DFT results

## tetragonal H4Li2Pt (space group I4/mmm)
DFT-LDA results
energy of formation: -0.52 eV per atom

## orthorhombic CoMoTi (space group Imma)
PET-OMat-S (machine-learned potential) results
bulk modulus: 187 GPa

## MoPt2-type VPt2 (space group Immm), -0.75% biaxial strain in the (010) plane
DFT-LDA results
density of states within about 0.2 eV of the Fermi level: 0.681 states/eV per atom
mean Fermi velocity: 4.730 10⁵ m/s

## NiV (space group Pm-3m), on the lattice of MoV
DFT-LDA results
density of states within about 0.2 eV of the Fermi level: 1.948 states/eV per atom
mean Fermi velocity: 2.417 10⁵ m/s
spin polarisation near the Fermi level: 11.95 %
largest spin moment on one atom: 0.813 μB

## monoclinic La3P2Se (space group C2/m)
GGA-PBEsol results
density of states within about 0.4 eV of the Fermi level: 0.334 states/eV per atom
highest zone-centre vibration of the computed cell: 262.2 cm⁻¹

## tetragonal Ag2Rh3Zn (space group P4/mmm)
GGA-PBEsol results
transverse speed of sound in a polycrystal: 2.286 km/s
elastic Debye temperature: 314.3 K

## orthorhombic Al2GaIr2Ti3Zn (space group Amm2)
SevenNet-l3i5 (machine-learned potential) results
lowest optical phonon at the zone centre (negative if imaginary): 64.70 cm⁻¹

## monoclinic Cd4SSeTe3Zn (space group Cm)
MACE-MPA-0 (machine-learned potential) results
volume: 31.4 Å³ per atom

## Y2MnRe3Al4C2 (space group Fmmm), on the lattice of Y2MnFe3Al4C2
AM05 results
theoretical band gap: 0.00 eV

## monoclinic PbSSe2TeZn3 (space group Cm)
PET-OMat-S (machine-learned potential) results
volume: 26.8 Å³ per atom

## monoclinic AlCaCd2Ga (space group C2)
BEEF-vdW results
density of states within about 0.4 eV of the Fermi level: 0.347 states/eV per atom

## triclinic Al2O11SiSn3 (space group P1)
rVV10 results
energy of formation: -2.12 eV per atom